Calculated properties

| Formula | Symmetry | Case | Theory | Remark | Result | experiment |
|---|---|---|---|---|---|---|
| BeCd3Se2Te2 | Pmm2 | on the lattice of BeHg3Se2Te2 | PET-OMat-S+D3(BJ) (machine-learned potential) | without LO-TO splitting | highest-frequency Γ mode without LO–TO splitting 441 1/cm | - |
| In2AlGaP3As | Cm | +0.5% biaxial strain in the (010) plane | r2SCAN | - | strain energy 0.565 meV/atom; average in-plane stress (tensile positive) 0.765 GPa | - |
| ZnO | P3m1 | - | HSE06 | - | theoretical band gap Eg 2.4 eV | ZnO (wurtzite, P63mc): band gap 3.4 eV (300 K) |
| rhombohedral Ca2TlIO6 | R3, #146 | - | MS-PBEl | - | theoretical minimum direct band gap 2.592 eV | - |
| Lu4N2TeSSe | Cm | - | PBEsol | - | electron band mass 0.47 mₑ | - |
| trigonal Ga3AlNAs3 | P3m1, #156 | - | r2SCAN | - | E_form -0.3 eV per atom | - |
| orthorhombic TiCrMo | Imma, #74 | - | r2SCAN | - | atomic volume 15 A^3/atom | - |
| orthorhombic LaYO3 | - | - | DD-RSH-CAM+SOC | - | theoretical band gap Eg 7.7 eV | - |
| trigonal MgZn5Se6 | P3m1, #156 | constrained to the MgZn5S6 lattice | GW (G₀W₀@HSE06) | - | theoretical band gap Eg 3.7 eV | - |
| orthorhombic Zr4PdAg | Cmmm, #65 | constrained to the Zr4PdCu lattice | PBEsol | - | density of states N(E) averaged over approximately EF ± 0.2 eV 0.571 states/eV per atom; unscreened plasma energy averaged over polarisation directions 3.930 eV; ⟨ρλ⟩ (orientational average) 17.48 10⁻¹⁶ Ω m² | - |
| orthorhombic BAlAs2 | Pmm2, #25 | (001) biaxial strain, ε = -1.5% | HSE06 | - | theoretical band gap Eg 0.8 eV | - |
| hexagonal Fe3Ni3SbAs2 | P-62m, #189 | - | PBEsol | not the ground state | polycrystalline P-wave velocity 4.779 km s⁻¹; S-wave velocity of the polycrystalline material 2.006 km s⁻¹; Debye temperature from elastic constants 287.1 K | - |